BLYP gives Zr2N (R-3m) a volume of 17.0 A^3/atom. vdW-DF2 gives Ca2Pt3Si (R-3m) a volume of 19.9 A^3/atom.